Simulation summary

When the (1 0 0) face of orthorhombic CoPS (Pmn2_1) (13.4 Å film) is calculated with HISS, the conduction band minimum below the vacuum level is 4.62 eV. We ran DFT-LDA on Ga substituting for Al in L12 TiAl3 (Pm-3m) (1 in 48) and found that its density of states within about 0.4 eV of the Fermi energy is 0.546 states/eV per atom. When wadsleyite (Mg2SiO4) (Imma) is calculated with CAM-B3LYP, the calculated maximum bandgap in the neighbourhood of the Fermi energy is 10.06 eV and the calculated energy of the lowest unoccupied state relative to the highest occupied state is 10.06 eV. In the lab, Mg2SiO4 (forsterite, Pnma) shows a band gap of 7.8 eV. When a Cr substitutional on In (Cr(In)) (site 1 of 2) in ε-InSe (6.25% Cr) is calculated with r2SCAN+rVV10 (remark: doubtful: the moment doesn't fit the electron count, so bands are partly filled on this k-mesh), the total spin magnetic moment of the cell is 3.221 μB and the max. atomic spin moment ms is 3.330 μB. We ran r2SCAN+D3(BJ) on a freestanding sheet of 1T-PdSe2 (4 layers) and found that its mean NN distance is 2.514 Å, its thickness between the outermost atoms is 17.43 Å and its average interlayer spacing is 4.939 Å. We ran vdW-DF-cx+SOC on tetragonal CaCo2Sn2 (I4/mmm) and found that its density of states within about 0.2 eV of the Fermi energy is 0.638 states/eV per atom. We ran vdW-DF on tetragonal Ir2PdZn4 (I4/mmm) and found that its density of states within about 0.4 eV of the Fermi energy is 0.237 states/eV per atom. We ran DFT-LDA on a neutral Ti-on-W antisite in TiW2 (Fd-3m) (24-atom cell, Ti-rich) (remark: doubtful: it includes the strain energy of another functional's geometry) and found that its defect formation enthalpy ΔHf is 0.06 eV. We ran rev-vdW-DF2 on a freestanding sheet of trigonal Ac2SiBr2 (P-3m1) (1 layer) and found that its calculated smallest direct gap is 0.475 eV. We ran WC on the (1 1 0) face of cubic MgNbRuAl (F-43m) (13.3 Å film) and found that its workfunction is 3.83 eV. We ran DFT (r2SCAN) on monoclinic Ag2HgGeSeTe3 (Cm) and found that its ΔHf is -0.15 eV atom⁻¹. When neutral H in an interstitial position (H(i)) in hexagonal V3AlC2 (P6_3/mmc) (48-atom cell) is calculated with DFT (PBEsol), the density of states within about 0.4 eV of the Fermi energy is 0.508 states/eV per atom.